Simulation summary

Q: What does ωB97M-V//ωB97X-D3(BJ) give for the gas-phase dissociative electron attachment e⁻ + IrCp(C2H4)2 → IrCp(C2H4)⁻ + C2H4 (remark: not checked against measurements)?
A: The reaction threshold energy from thermochemistry at 0 K is 1.19 eV.